| Formula | Symmetry | Case | Functional | Remark | M_tot per cell [μ_B] | Maximum local spin moment [μ_B] |
|---|---|---|---|---|---|---|
| TiCrAgS4 | P2/m, No. 10 | point defect Cr(i)^0, 28-atom cell | PBEsol | doubtful: the moment doesn't fit the electron count, so bands are partly filled on this k-mesh | 14.18 | 3.190 |